First-principles data

At the LAK on r2SCAN geometries level, an O atom (bonded to 2 In and 2 Zn; 3.07 Å from the defect) at interstitial H (charge -1; as H on metal; nearest metals In at 1.7 Å, Ga at 2.7 Å, Zn at 3.0 Å, Zn at 3.3 Å and Ga at 3.5 Å) in underdense amorphous InGaZnO4 of density 5.24 g/cm³ (remark: such values missed their lab check; a learned potential made the glass; usually not the lowest form at this charge; the sign means little, as η is near 1) shows a quadrupole coupling C_Q of ¹⁷O of 3.25 MHz.
At the r2SCAN on HSE06 geometries level, a defect pair of P replacing Si and interstitial F (P_Si–F_i) in low quartz (silica) (charge +1, spin 1/2, about C1 symmetry, nucleus: O with 2 Si at 1.63 to 1.65 Å, 2.18 Å from the atom with the most spin) (remark: HSE06, which gave the structure, may spread the hole too far) shows a quadrupole coupling eQVzz/h of ¹⁷O of -4.08 MHz and a net spin on the atom (in its Voronoi cell) of 0.209 electrons.
At the LDA level, polar Pca2₁ orthorhombic HfO2 (epitaxially strained to the (011) plane of the polar phase at +3% biaxial strain, in its own lowest-energy orientation) (remark: not checked against measurements) shows a shortest edge of the pseudocubic cell of 4.986 Å, a middle edge of the pseudocubic cell of 5.024 Å and a longest edge of the pseudocubic cell of 5.338 Å.
At the RPBE//rev-vdW-DF2 level, the reaction cyclo[CH(CH2CH3)CH2CH2CH2CH2CH2]* → cyclo[C(CH2CH3)CH2CH2CH2CH2CH2]* + H* on Ru(0001) (remark: not checked against measurements) shows a reaction energy (each species adsorbed separately) of 0.65 eV.